First-principles data

KCaP (P4/nmm) / r2SCAN+rVV10 / formation energy from the elements -0.97 eV atom⁻¹